Q: What does r2SCAN meta-GGA give for Ga4SbBi3 (R3m) (+1.12% shear strain between [1-100] and [0001])?
A: The mean distance to the closest neighbouring atom is 2.710 Å.

Q: What does r2SCAN+rVV10 give for trigonal ZrPt3Se5Te3 (P3m1) (shear strain of +2.25% between the [11-20] and [1-100] directions)?
A: The mean distance to the closest neighbouring atom is 2.627 Å, the minimum first-shell coordination distance d_min of Se is 2.526 Å and the d_max from Se to its first coordination shell is 2.574 Å.

Task: estimate the r2SCAN meta-GGA result for tetragonal Pd5SnPb (P4/mmm) (in the Pd5SnGe lattice).
Answer: mean distance to the closest neighbouring atom 2.648 Å and average of the 8 shortest interatomic distances from the Pb site 2.626 Å

Task: estimate the r2SCAN+rVV10 result for tetragonal CdSn3O4 (P4mm) (in the MgSn3O4 lattice).
Answer: mean distance to the closest neighbouring atom 2.197 Å and average of the 4 shortest interatomic distances from the Cd site 2.222 Å

Q: What does HSE06 hybrid DFT give for cubic silver phosphate (+2.25% biaxial (001) strain at constant perpendicular cell length)?
A: The mean distance to the closest neighbouring atom is 1.877 Å, the minimum first-shell coordination distance d_min of O is 1.551 Å and the d_max from O to its first coordination shell is 1.551 Å.

Q: What does HSE06+D3 give for monoclinic Zr2TiPtS8 (P2/m) (uniaxial ε_[010] = +3.6%, ε_⊥ = 0)?
A: The mean distance to the closest neighbouring atom is 2.474 Å, the minimum first-shell coordination distance d_min of Ti is 2.456 Å and the d_max from Ti to its first coordination shell is 2.478 Å.

Q: What does GGA-PBEsol give for monoclinic Ni2CuSe6 (C2/m) (uniaxial ε_[010] = +2%, ε_⊥ = 0)?
A: The mean distance to the closest neighbouring atom is 2.395 Å, the minimum first-shell coordination distance d_min of Cu is 2.456 Å and the d_max from Cu to its first coordination shell is 2.528 Å.

Task: estimate the rev-vdW-DF2 result for MnS2 (P63mc) (spins up-up-down-down).
Answer: mean distance to the closest neighbouring atom 2.322 Å

Task: estimate the r2SCAN meta-GGA result for orthorhombic ordered LaP0.8Sb0.2 (Immm) (in the La5As4Sb lattice).
Answer: mean distance to the closest neighbouring atom 3.078 Å and average of the 6 shortest interatomic distances from the P site 3.115 Å

Q: What does r2SCAN meta-GGA give for HfZrFe4 (P-3m1) (on the lattice of HfTiFe4)?
A: The mean distance to the closest neighbouring atom is 2.580 Å and the average of the 16 shortest interatomic distances from the Zr site is 2.915 Å.

Task: estimate the HSE06 hybrid DFT result for θ-alumina (C2/m) (shear strain of +3.38% between the [100] and [010] directions).
Answer: mean distance to the closest neighbouring atom 1.784 Å, minimum first-shell coordination distance d_min of Al 1.751 Å and d_max from Al to its first coordination shell 2.013 Å

Task: estimate the r2SCAN meta-GGA result for monoclinic Cu4ScInAl2S4Se4 (C2) (+2% biaxial (100) strain at constant perpendicular cell length).
Answer: mean distance to the closest neighbouring atom 2.365 Å, minimum first-shell coordination distance d_min of Al 2.302 Å and d_max from Al to its first coordination shell 2.421 Å

Q: What does r2SCAN meta-GGA give for orthorhombic Ni2CuTi5 (Imm2) (in the Ni2CuAl5 lattice)?
A: The mean distance to the closest neighbouring atom is 2.573 Å and the average of the 12 shortest interatomic distances from the Ti site is 2.660 Å.

Task: estimate the GGA-PBEsol result for CoFe8Ni3 (P2/m) (on the lattice of CoFe8Pt3).
Answer: mean distance to the closest neighbouring atom 2.544 Å and average of the 12 shortest interatomic distances from the Ni site 2.593 Å

Task: estimate the GGA-PBEsol result for monoclinic LiRhSi2 (P2_1/m) (in the MgRhSi2 lattice).
Answer: mean distance to the closest neighbouring atom 2.473 Å and average of the 13 shortest interatomic distances from the Li site 3.019 Å

Q: What does r2SCAN+rVV10 give for rhombohedral Ag2MoBr6 (R-3) (uniaxial ε_[11-20] = +1%, ε_⊥ = 0)?
A: The mean distance to the closest neighbouring atom is 2.625 Å, the minimum first-shell coordination distance d_min of Ag is 2.814 Å and the d_max from Ag to its first coordination shell is 2.871 Å.